Computed values

UCI (space group C2/m) | r²SCAN+rVV10 | average QTAIM charge of U: 1.83 e | average QTAIM charge of C: -1.24 e | average QTAIM charge of I: -0.59 e